First-principles data

Crystal & Symmetry & System & Theory & Remark & Ionization energy [eV] \\
\hline
Tl$_5$Se$_2$I(1 1 2) surface & I4/mcm & a half-occupied layer of Tl termination above Tl, from the bulk band edges & hybrid DFT (HSE06) & - & 4.03 \\
Cu$_2$CdSiSe$_3$S(1 1 $\bar{2}$) surface & Cm & Se termination above Si, from the bulk band edges & DFT (r2SCAN) & - & 5.18 \\
Bi$_2$GeO$_5$(1 1 0) surface & Cmc2$_1$ & O termination above Bi and Ge, from the bulk band edges & hybrid DFT (HSE06) & - & 6.39 \\
Y$_3$ZrO$_6$(21$\bar{3}$1) surface & R$\bar{3}$ & O termination above Zr, from the bulk band edges & DFT (r2SCAN) & - & 2.77 \\
Sr3NiNb2O9 & P-3m1 & (01-12) surface, ending in half a plane of O over SrNbO, from the bulk band edges & r2SCAN+U & - & 5.55 \\
PbCl2-type BaBrCl & Pnma & (101) surface, ending in Br over Ba, from the bulk band edges & r2SCAN+rVV10 & - & 7.67 \\
Ba$_2$ZnSbP(0 0 1) surface & P2$_1$/m & Ba termination above Sb, from the bulk band edges & r2SCAN+rVV10 & - & 2.34 \\
BaPO$_3$F(1 1 0) surface & P2$_1$/c & F termination above O and O, from the bulk band edges & hybrid DFT (HSE06) & - & 8.02 \\
Ag3SbS4 & I-42m & (001) surface, ending in half a plane of Ag over 2 S, from the bulk band edges & DFT (r2SCAN) & - & 5.46 \\
AgInAl$_4$Te$_8$(0 0 1) surface & C2 & Te termination above AgAl, from the bulk band edges & r2SCAN+rVV10 & - & 5.91 \\
Ho3GaS6 & Cmc21 & (110) surface, ending in S over Ho, S and S, from the bulk band edges & DFT (r2SCAN) & 4f levels left out & 6.07 \\
BaLaAgTe$_2$S(0 1 1) surface & Cmcm & Ag termination above Te, from the bulk band edges & r2SCAN+rVV10 & - & 5.38 \\